Computed values

DFT (r2SCAN) run on Gd6MnPo2 [P-62m, #189] finished: D_calc = 8.70 g/cm3, decomposition energy ΔEd (compound minus competing phases) = -25 meV per atom, atomization energy per atom = 4.12 eV/atom, DOS at the Fermi level = 0.75 per eV per atom